Q: What does r²SCAN+rVV10 give for BiBrPbS2 in P21/m?
A: The density of states effective mass of holes is 2.6 m₀, the hole effective density of states (Nv) at room temperature is 1e+20 per cm³ and the ΔE(VB1–VB2) is 0.00 eV.

Task: estimate the r²SCAN+rVV10 result for BrI2Li in P1.
Answer: density of states effective mass of holes 1.9 m₀, hole effective density of states (Nv) at room temperature 6.7e+19 per cm³ and ΔE(VB1–VB2) 0.18 eV

Q: What does r²SCAN+rVV10 give for CoS4Ta in Pmn21?
A: The density of states effective mass of holes is 2.1 m₀, the hole effective density of states (Nv) at room temperature is 7.6e+19 per cm³ and the ΔE(VB1–VB2) is 0.01 eV.

Task: estimate the r²SCAN+rVV10 result for Ca2Cl6Mg in C2/m.
Answer: density of states effective mass of holes 2.4 m₀, hole effective density of states (Nv) at room temperature 9.2e+19 per cm³ and ΔE(VB1–VB2) 0.14 eV

Q: What does r²SCAN+U+rVV10 give for Cl4MnZn in P2/m?
A: The density of states effective mass of holes is 7.8 m₀, the hole effective density of states (Nv) at room temperature is 5.4e+20 per cm³ and the ΔE to next VB (same spin) is 0.00 eV.

Q: What does r²SCAN+rVV10 give for YICl in C2/m?
A: The density of states effective mass of holes is 6.3 m₀, the hole effective density of states (Nv) at room temperature is 3.9e+20 per cm³ and the ΔE to next VB (same spin) is 0.01 eV.

Q: What does r²SCAN+rVV10 give for chalcostibite copper antimony disulfide?
A: The density of states effective mass of holes is 3.1 m₀, the hole effective density of states (Nv) at room temperature is 1.4e+20 per cm³ and the ΔE(VB1–VB2) is 0.00 eV.

Task: estimate the r²SCAN+rVV10 result for F9KMo2O2 in P2/c.
Answer: density of states effective mass of holes 11 m₀, hole effective density of states (Nv) at room temperature 8.9e+20 per cm³ and ΔE(VB1–VB2) 0.00 eV

Q: What does r²SCAN+U+rVV10 give for BrCl3Cr2 in Pm?
A: The density of states effective mass of holes is 5.8 m₀, the hole effective density of states (Nv) at room temperature is 3.5e+20 per cm³ and the ΔE to next VB (same spin) is 0.02 eV.

Q: What does r²SCAN+U+rVV10 give for F12MnSb2 in P-1?
A: The density of states effective mass of holes is 17 m₀, the hole effective density of states (Nv) at room temperature is 1.8e+21 per cm³ and the ΔE to next VB (same spin) is 0.02 eV.

Task: estimate the r²SCAN+rVV10 result for DyIS in Pmmn.
Answer: density of states effective mass of holes 1.9 m₀, hole effective density of states (Nv) at room temperature 6.7e+19 per cm³ and ΔE(VB1–VB2) 0.00 eV

Task: estimate the r²SCAN+rVV10 result for AgBr4Ca in P21/c.
Answer: density of states effective mass of holes 5.0 m₀, hole effective density of states (Nv) at room temperature 2.8e+20 per cm³ and ΔE to next VB (same spin) 0.00 eV

Task: estimate the r²SCAN+rVV10 result for Dy(IO3)3·2H2O in P-1.
Answer: density of states effective mass of holes 9.3 m₀, hole effective density of states (Nv) at room temperature 7.2e+20 per cm³ and ΔE(VB1–VB2) 0.05 eV

Q: What does r²SCAN+rVV10 give for AlScSe3 in Ama2?
A: The density of states effective mass of holes is 0.95 m₀, the hole effective density of states (Nv) at room temperature is 2.3e+19 per cm³ and the ΔE(VB1–VB2) is 0.13 eV.

Task: estimate the r²SCAN+U+rVV10 result for Mn3Ga2Cl8 in C2/m.
Answer: density of states effective mass of holes 3.4 m₀, hole effective density of states (Nv) at room temperature 1.6e+20 per cm³ and ΔE to next VB (same spin) 0.02 eV

Task: estimate the r²SCAN+rVV10 result for AtFeO2Sb in P21/m.
Answer: density of states effective mass of holes 4.1 m₀, hole effective density of states (Nv) at room temperature 2.1e+20 per cm³ and ΔE to next VB (same spin) 0.83 eV

Q: What does r²SCAN+rVV10 give for CaHBr (calcium hydride bromide) in Cmcm?
A: The density of states effective mass of holes is 11 m₀, the hole effective density of states (Nv) at room temperature is 8.7e+20 per cm³ and the ΔE(VB1–VB2) is 0.01 eV.

Task: estimate the r²SCAN+rVV10 result for H6InIr in C2.
Answer: density of states effective mass of holes 0.72 m₀, hole effective density of states (Nv) at room temperature 1.5e+19 per cm³ and ΔE(VB1–VB2) 0.19 eV

Q: What does r²SCAN+rVV10 give for HfMgSe3 in Cmc21?
A: The density of states effective mass of holes is 1.9 m₀, the hole effective density of states (Nv) at room temperature is 6.7e+19 per cm³ and the ΔE(VB1–VB2) is 0.02 eV.

Q: What does r²SCAN+rVV10 give for CdGeO4Tl2 in Pmn21?
A: The density of states effective mass of holes is 1.1 m₀, the hole effective density of states (Nv) at room temperature is 3e+19 per cm³ and the ΔE(VB1–VB2) is 0.78 eV.

Q: What does r²SCAN+rVV10 give for F6Hg3Se2U in C2/m?
A: The density of states effective mass of holes is 3.9 m₀, the hole effective density of states (Nv) at room temperature is 2e+20 per cm³ and the ΔE to next VB (same spin) is 1.52 eV.

Q: What does r²SCAN+rVV10 give for CrPS4 (chromium thiophosphate) in C2/m?
A: The density of states effective mass of holes is 2.1 m₀, the hole effective density of states (Nv) at room temperature is 7.8e+19 per cm³ and the ΔE to next VB (same spin) is 0.15 eV.

Task: estimate the r²SCAN+rVV10 result for NaClO4·2H2O in P-1.
Answer: density of states effective mass of holes 16 m₀, hole effective density of states (Nv) at room temperature 1.6e+21 per cm³ and ΔE(VB1–VB2) 0.00 eV

Task: estimate the r²SCAN+rVV10 result for ClCoS in C2/m.
Answer: density of states effective mass of holes 5.7 m₀, hole effective density of states (Nv) at room temperature 3.4e+20 per cm³ and ΔE(VB1–VB2) 0.13 eV